First-principles data

r2SCAN meta-GGA predicts that O4TlZn3 in No. 121 (remark: the magnetic order is undecided) has a net magnetic moment μ of 0.07 μ_B/atom.

r2SCAN's bands fitted to HSE06's (with spin-orbit coupling) gives BaBiCsO7U in No. 74 (temperature: 900, bands: hse06, carriers: electrons, doping: 19) a band-gap energy of the bands employed, from HSE06 with spin-orbit coupling (SOC) of 2.44 eV.

r2SCAN+rVV10 gives the (010) face of AcLaO2Te in No. 63 a surface formation energy of 0.86 J m⁻².

r2SCAN+U gives Ta2VO6 in P42/mnm a bulk modulus of 206 GPa.